{"compound": "non-crystalline InGaZnO₄", "system": "reaction In-O + NH3 → In-NH2 + H-O of one molecule with one In-O bond, typical In–O bond of 2.13 Å, with 5 O around the attacked In and 1 Ga, 2 Zn and 1 In on the leaving O, at angles of 110°, 114° and 116° to the bond", "method": "r²SCAN on r²SCAN+rVV10 geometries", "remark": "barely checked against measurements; a learned potential made the glass; other bonds change too; probably about 0.2 eV too low, to judge by coupled cluster on molecules; the search is unsure in glasses with a metal", "ΔE‡ (relative to the separated gas molecule and glass) [eV]": 2.30}
{"compound": "C-type yttrium oxide", "system": "Co-for-Y substitution, charge +2, spin 3, on the Y site with 6 O at a mean 2.28 Å, about C1 symmetry, nucleus: O with 1 Co at 1.84 Å and 3 Y at 2.45 to 2.64 Å, 1.84 Å from the atom with the most spin", "method": "r²SCAN on HSE06 geometries", "remark": "a lower, rearranged state exists; in a test radical the isotropic part was over 25% off the all-electron value", "¹⁷O A_iso [MHz]": -17.8, "uniaxial hyperfine constant b of the oxygen-17 nucleus (A∥ = a + 2b) [MHz]": 2.27}